First-principles data

HSE06 hybrid DFT run on Ag2GeSSe2 (space group Cmc21), Sb substituting for Ge, 1 in 6 (remark: doubtful: it includes the strain energy of another functional's geometry) finished: substitution energy = 1.19 eV
PET-OMat-S (machine-learned potential) run on YRhPdIn (space group F-43m), Au substituting for Rh, 1 in 8 finished: substitution energy = -0.03 eV
DFT-LDA run on TlMo2O2Cl7 (space group P-1, no. 2), scandium incorporated on the molybdenum sublattice (Sc(Mo)) (5-fold site), 1-in-8 replacement (remark: doubtful: it includes the strain energy of another functional's geometry) finished: substitution energy = -1.81 eV
DFT (PBEsol) run on ordered Cd0.5Hg0.5Se0.25Te0.75 (space group Pmm2, no. 25), copper incorporated on the mercury sublattice (Cu(Hg)), 1-in-8 replacement finished: substitution energy = 0.52 eV